{"formula": "tetragonal Sc2ZrTiAg8", "sg": "I4/mmm, #139", "xc": "AM05", "density of states within about 0.4 eV of the Fermi level [states/eV per atom]": 0.515, "spin polarisation near the Fermi level [%]": 8.11, "largest spin moment on one atom [μB]": 0.587}
{"formula": "orthorhombic Pt2GeSi", "sg": "Pmn21, #31", "case": "in the unit cell of Ni2GeSi", "xc": "AM05", "density of states within about 0.4 eV of the Fermi level [states/eV per atom]": 0.203}